Computed values

- zinc selenide ZnSe, neutral zinc-site vacancy, 32-atom cell, Se-rich: MACE-MPA-0 (machine-learned potential) E_form 0.90 eV